- amorphous InGaZnO4 (cooled at 3 K/ps), Zn atom (neighbours O at 1.93, 2.01 and 2.11 Å; H at 1.78 Å; nearest metal Ga at 2.79 Å; 1.66 Å from the defect) at an O vacancy holding one H (charge -1; as H on metal; the missing O was bonded to 2 In, 1 Ga and 1 Zn; nearest metals Zn at 1.7 Å, Ga at 1.7 Å, In at 2.0 Å, In at 2.3 Å and Zn at 3.2 Å): HSE06 ΔSCF on r2SCAN geometries (remark: not checked against measurements; a learned potential made the glass; it may ionize in a larger cell; metals trap two of the electrons, and in HSE06 such forms are almost never as stable as charge +1; without the cell's charged background, about 0.2 eV higher per unit of positive charge) Zn 2p core-level shift (CLS) from the mean Zn binding energy in the pristine film 0.08 eV